Simulation summary

## wurtzite ZnO (P6$_{3}$mc, no. 186), Cr$_{Zn}$ defect, charge +2, spin 1, about C3v symmetry, nucleus: Zn with 4 O at 1.93 to 2.13 Å, 3.27 Å from the atom with the most spin, mean of 3 alike
DD-PBE0 on HSE06 geometries results
zinc-67 nuclear quadrupole coupling constant (NQCC): 27.6 MHz
Voronoi atomic spin population ρ: 0.003 electrons

## InGaZnO$_{4}$ (P2/m, no. 10), Al$_{Zn}$-Va$_{Zn}$ complex, Ga and Zn ordered in rows, charge 0, spin 1/2, about C1 symmetry, nucleus: Zn with 4 O at 1.97 to 2.00 Å, 2.0 Å from the atom with the most spin
r2SCAN on HSE06 geometries results
remark: this charge is never the stable one
zinc-67 nuclear quadrupole coupling constant (NQCC): 9.59 MHz
Voronoi atomic spin population ρ: 0.005 electrons